monoclinic Sc$_3$SbTe$_2$ [C2/c, No. 15] by DFT (PBEsol) → electronic density of states near the Fermi level (within about 0.4 eV) 0.607 states/eV per atom
tetragonal Sc$_2$MoO$_6$ [P4$_2$/mnm, No. 136] by WC → harmonic average of the effective mass of holes over crystal directions 2.189 m_e